Q: What does RPBE on rescaled r2SCAN geometries give for the Al_Ru–S_Ru defect pair in Ru in P63/mmc, hexagonal (96-site cell, d_pair = 3.02 Å, site-to-site distance 2.65 Å, 2 host neighbors in common) (remark: the same calculation in r2SCAN missed its lab check on indium's pairs in Cu and Ag; the interaction reaches far, so further shells and periodic images may matter)?
A: The binding energy E_b (positive values indicate an attractive interaction) is 0.297 eV.